Calculated properties

At the rev-vdW-DF2//r2SCAN+rVV10 level, the reaction HfCl4 → HfCl3* + Cl* at a full inhibitor layer of bis(dimethylamino)dimethylsilane (bound by SiMe2(NMe2)2 → SiC6H17N2* + ½ H2; 1.2 per nm²) on Pt(111) (clean surface) (1.67 nm² supercell) (remark: not checked against measurements) shows an energy of the transition state with respect to the separated reactants of -1.93 eV, an activation barrier relative to the adsorbed state of 0.40 eV, a change in transition-state energy due to the inhibitor (inhibited − uninhibited, most favorable site on each) of -0.72 eV and a ΔE_rxn (separated reactants → adsorbed products) of -2.00 eV.

At the HSE06 at r2SCAN's lattice level, B incorporated on the C sublattice in 4H-silicon carbide in P63mc (4H polytype, charge -1, C3v symmetry, atom: the defect's B, with 4 Si as neighbours) shows a highest single-atom vibrational wavenumber with all other atoms frozen of 820 cm⁻¹.

At the RPBE//rev-vdW-DF2 level, SiH_ads → H_ads + Si_ads on the (321) surface of molybdenum (remark: not checked against measurements) shows a ΔrE for separately adsorbed species of -0.71 eV.

At the r2SCAN-D4//PBE0-D3(BJ) level, the gas-phase reaction Mo(OiPr)4 → MoH(OiPr)3 + Me2CO (remark: not checked against measurements; a ground state's spin is unsure) shows a reaction enthalpy at 298 K of 114.4 kJ mol⁻¹.

At the r2SCAN+rVV10 level, a single N atom adsorbed on Ru(0001) (remark: this method missed its lab check on barriers; the program warned about an electronic state) shows a hopping diffusion barrier E_hop along the lowest-barrier direction of 0.949 eV.

According to HSE06-D3(BJ)//r2SCAN+rVV10, the reaction Hf(MeCp)2Me2 → Hf(MeCp)2Me* + Me* (Hf(MeCp)2Me2 = dimethylbis(methylcyclopentadienyl)hafnium) on a-Al2O3 with a surface OH coverage of 7.2 per nm² (2.22 nm² supercell) (remark: r2SCAN+rVV10 missed its lab check on barriers; a lower path may exist; includes a surface proton's move; one patch of a glass that a learned potential made; the slab has a lower form) has an activation barrier relative to the adsorbed state of 1.11 eV.

At the r2SCAN+rVV10 with HSE06 band edges level, Mo incorporated on the As sublattice in monoclinic arsenic triselenide (Wyckoff site 4e with 3 Se neighbors at an average distance of 2.43 Å, under the growth conditions most favorable to the defect, Δμ_Mo = -1.8 eV and Δμ_As = 0 eV relative to the elemental phases) (remark: a lower state may be missing; not checked against measurements) shows a formation energy at the VBM for charge state +2 of 1.82 eV, a formation energy at the VBM for charge state +1 of 2.01 eV, a formation energy at the VBM for charge state 0 of 2.63 eV, a formation energy at the VBM for charge state -1 of 4.18 eV, a formation energy at the VBM for charge state -2 of 6.13 eV and a formation energy at the VBM for charge state -3 of 8.43 eV.

According to HSE06 ΔSCF, a Si atom (bonded to 1 H at 1.49 Å, 2 O at 1.62 to 1.64 Å and 1 Si at 2.48 Å; bonded to the added H; 0.1 Å into the Si from the interface) at interstitial H (charge 0; spin moment 1 μB; 0.4 Å into the Si from the interface) in a stack of Si4O5N2 film on the Si(001) substrate (remark: atoms' shifts narrowly missed their lab check; one small model of the interface; the mean of any spin-split line; the frozen core made Si's shifts 12% too large in test molecules) has a Si 2p binding energy shift with respect to the same atom without the defect of -0.15 eV.

According to HSE06 (partly with r2SCAN force constants) + T-matrix and Boltzmann transport, Ni on B's site in BN in F-43m (neutral, 3 unpaired electrons, 1e20 defects/cm³) (remark: the same calculation in r2SCAN missed its lab check; leaves out scattering by the defect's spin or reorientation; from a small supercell, whose images affect the defect strongly) has a lattice thermal conductivity κL at 300 K in the mass-only approximation for defect scattering of 401 W/m-K and a lattice thermal conductivity at 300 K with defect scattering from force-constant changes only of 554 W/m-K.

According to r2SCAN-D4//ωB97X-D3(BJ), the gas-phase ion-pair formation e⁻ + NbO(OMe) → Nb(OMe)⁺ + O⁻ + e⁻ (remark: not checked against measurements) has a thermodynamic threshold (T = 0 K) of 12.25 eV.

According to r²SCAN, wurtzite ZnO with Na on 4.17% of the cation sites and B on 4.17% of the cation sites (stress-free, one quasi-random Zn44Na2B2O48 cell) (remark: not checked against measurements) has a cell length a of 3.213 Å and a c of 5.184 Å.

According to LAK on r2SCAN geometries, an O atom (bonded to 3 In and 1 Zn; to 3 In without the defect; 3.97 Å from the defect) at interstitial H (charge +1; as a hydroxyl; nearest metals Ga at 2.4 Å, Zn at 2.4 Å, Zn at 2.5 Å, Zn at 2.8 Å and Ga at 2.9 Å) in amorphous InGaZnO4 (remark: such values missed their lab check; a learned potential made the glass) has a ¹⁷O QCC (C_Q) of 2.88 MHz.